Computed values

- Mo2As3P (space group Cm): PET-MAD-S 1.6 (machine-learned potential) formation energy referenced to the C2/m phases of MoP2 and MoAs2 3.730 meV atom⁻¹